With vdW-DF-C09, we obtain for tetragonal Au$_2$NbCd (#123) a formation energy per atom of -0.18 eV/atom.
Calculations on NaAg3HfS4 (P-43m) with optB88-vdW yield a formation energy per atom of -0.88 eV/atom.
Calculations on Sc4AsTe3 (Cmmm) with DFT-PBEsol yield a formation energy per atom of -1.26 eV/atom.
With DFT-PBEsol, we obtain for orthorhombic AlGa$_3$Sb$_3$N (#25) a formation energy per atom of -0.07 eV/atom.
With rVV10, we obtain for monoclinic CdNaCsO$_2$ (#12) (remark: doubtful: it includes the strain energy of another functional's geometry) a formation energy per atom of -1.33 eV/atom.
With SevenNet-0+D3(BJ) (machine-learned potential), we obtain for K2NaLuF6 (I4/m) a formation energy per atom of -3.42 eV/atom.
Calculations on monoclinic Sn$_2$In$_2$CdMg$_3$Sr$_2$ (#5) with vdW-DF-cx (remark: doubtful: it includes the strain energy of another functional's geometry) yield a formation energy per atom of -0.43 eV/atom.
Calculations on monoclinic AuP$_2$ (#14) with DFT-PBEsol yield a formation energy per atom of -0.06 eV/atom.
Calculations on orthorhombic Ti$_2$TaHfN$_4$ (#25) with optB86b-vdW yield a formation energy per atom of -1.72 eV/atom.
Calculations on orthorhombic Ge$_2$Si$_5$C (#35) with DFT-r2SCAN yield a formation energy per atom of 0.23 eV/atom.
Calculations on tetragonal CdRhMg$_4$ (#123) with r²SCAN+SOC (remark: doubtful: it includes the strain energy of another functional's geometry) yield a formation energy per atom of -0.25 eV/atom.
Calculations on triclinic Cs$_2$Se$_2$O$_5$ (#1) with WC (remark: doubtful: it includes the strain energy of another functional's geometry) yield a formation energy per atom of -1.31 eV/atom.